First-principles data

Task: estimate the r2SCAN ΔSCF result for an In atom (with a share of the trapped electrons; neighbours O at 2.10, 2.14, 2.16 and 2.55 Å; nearest metal Ga at 2.70 Å; 3.01 Å from the defect) at interstitial H (charge -1; as a hydroxyl; nearest metals Zn at 2.4 Å, Zn at 2.4 Å, Ga at 2.7 Å, In at 3.0 Å and Zn at 3.4 Å) in low-density non-crystalline InGaZnO4 (mass density 5.24 g/cm³) (remark: not checked against measurements; a learned potential made the glass; metals trap two of the electrons, and in HSE06 such forms are almost never as stable as charge +1; includes a lasting rearrangement of the glass; without the cell's charged background, about 0.2 eV higher per unit of positive charge).
Answer: In 3d XPS binding energy shift vs. the mean over In atoms in the defect-free film -0.83 eV